Computed values

compound & space group & system & theory & result \\
\hline
Li4CdN2 & C2/m & +2.4% biaxial strain in the (0001) plane & DFT (PBEsol) & average volume per atom 11.4 Å³/atom \\
Ni4Au3In3 & P2/m & - & DFT (PBEsol) & average volume per atom 16.4 Å³/atom \\
HfPdCu & I4mm & - & WC & density of electronic states g(E) within roughly 0.2 eV on either side of the Fermi level 0.404 states/eV per atom; mean Fermi velocity ⟨v_F⟩ 4.903 10⁵ m/s \\
Ag2HgGeSe4 & Pmn21 & -1% biaxial strain in the (001) plane & r2SCAN meta-GGA & elastic strain energy 1.289 meV per atom; mean in-plane stress σ_∥ (positive = tensile) -0.714 GPa \\